According to PBE, rhombohedral Sr3Nb2O8 in R-3m has an electron effective mass of 0.44 electron masses.
According to MACE-MPA-0 (machine-learned potential), tetragonal Cs2AuBiI6 in P4/mmm (remark: without LO-TO splitting) has a highest zone-center phonon of 109 cm⁻¹.